r2SCAN gives Nb at the Σ11 (332)[1-10] symmetric tilt grain boundary in bcc Mo (substituting on the most open Mo site, one solute atom per 0.93 nm²) (remark: this method missed its lab check) a segregation energy from a substitutional site in bulk Mo (negative if bound) of -0.22 eV.